RbGd2CuS4 (Cmcm) | r2SCAN+rVV10 | net spin moment 0.00 Bohr magnetons per atom